An O atom (bonded to 1 In and 2 Zn; 2.26 Å from the defect) at an O vacancy (charge +2; the missing O was bonded to 1 In, 1 Ga and 2 Zn; nearest metals Zn at 2.1 Å, In at 2.2 Å, Zn at 2.3 Å, Ga at 2.6 Å and Ga at 3.6 Å) in amorphous InGaZnO4 (cooled at 3 K/ps) was studied in DFT (r2SCAN) (remark: not checked against measurements; a learned potential made the glass; includes a lasting rearrangement of the glass; without the cell's charged background, about 0.2 eV higher per unit of positive charge; with the core hole its sign may differ), where its initial-state O 1s binding energy relative to the average for oxygen in the defect-free film equals -0.10 eV and its initial-state O 1s core-level shift (CLS) from the same atom's binding energy in the pristine structure equals 0.16 eV.